First-principles data

HSE06 predicts that a vacant Ge site near the interface between a SiO2 layer and the underlying Si0.75Ge0.25(001) held at the in-plane lattice constant of Si (2.1 Å into Si0.75Ge0.25 from interface 1, local environment 1 Ge + 3 Si) (remark: one site in one model; one charge is only metastable; the defect moves or rebonds away from this site; includes a wider rearrangement of the stack; this method missed its lab check; includes rebonding) has a vertical CTL from q = +1 to q = 0 with respect to the Si0.75Ge0.25 VBM of 0.55 eV, a structural relaxation energy after vertical charging, q = +1 to q = 0 of 0.77 eV and a ΔQ between the relaxed geometries of charge states +1 and 0 of 15.0 amu^½ Å.
HSE06 gives near-interfacial V_O in Si0.75Ge0.25(001)/SiO2/HfO2 (Si0.75Ge0.25 pseudomorphic to Si) (0.1 Å into the amorphous SiO2 from interface 1, the upper (001) face of Si0.75Ge0.25 against SiO2, at a site bonded to 2 Si) (remark: one site in one model; one charge is only metastable; this method missed its lab check; includes rebonding) a vertical CTL from q = -1 to q = 0 with respect to the Si0.75Ge0.25 VBM of 0.33 eV, a structural relaxation energy after vertical charging, q = -1 to q = 0 of 2.49 eV and a ΔQ between the relaxed geometries of charge states 0 and -1 of 10.0 amu^½ Å.
HSE06 gives a Ge vacancy near the interface of coherently strained Si0.75Ge0.25 on a Si(001) substrate (7.6 Å into Si0.75Ge0.25 from interface 1, local environment 2 Ge + 2 Si) (remark: one site in one model; one charge is only metastable; this method missed its lab check) a vertical CTL from q = +2 to q = +1 with respect to the Si0.75Ge0.25 VBM of -0.02 eV, a structural relaxation energy after vertical charging, q = +2 to q = +1 of 0.16 eV, a vertical CTL from q = +1 to q = +2 with respect to the Si0.75Ge0.25 VBM of -0.27 eV, a structural relaxation energy after vertical charging, q = +1 to q = +2 of 0.09 eV and a ΔQ between the relaxed geometries of charge states +2 and +1 of 3.5 amu^½ Å.